compound, symmetry, case, theory, remark, result
TlPbI₃, "Cmcm, no. 63", "neutral V_I (site 2 of 2), 30-atom cell, from the pure elements", DFT-PBEsol, -, defect formation enthalpy ΔH_f 2.52 eV
NbMoAlC, "P6̄m2, no. 187", -, DFT (r2SCAN), -, electronic DOS in a window of about ±0.4 eV centered on the Fermi energy 0.435 states/eV per atom
TaWSe₄, "C2/m, no. 12", -, r2SCAN+D3(BJ)-ATM, doubtful: it includes the strain energy of another functional's geometry, formation enthalpy -0.76 eV atom⁻¹
K₂O, "P3̄, no. 147", "(0001) facet, 13.6 Å film", SevenNet-0 (machine-learned potential), -, specific surface energy -0.20 J m⁻²